Calculated properties

DFT (r2SCAN) gives orthorhombic AgGaZr (#38) a density of states within about 0.4 eV of the Fermi energy of 0.573 states/eV per atom, a direction-averaged ω$_{p}$ of 4.032 eV and a (ρλ)_avg over directions of 14.41 10⁻¹⁶ Ω m².

hybrid DFT (HSE06) predicts that trigonal manganese gallate (#164) (remark: not the ground state) has a density of states within about 0.2 eV of the Fermi energy of 0.120 states/eV per atom, a spin polarization around the Fermi energy of 83.50 % and a maximum local spin moment of 4.379 Bohr magnetons. Experimentally, MnGa2O4 (cubic, Fd-3m) has an ordered moment of 3.6 μB (for Mn, 4.2 K).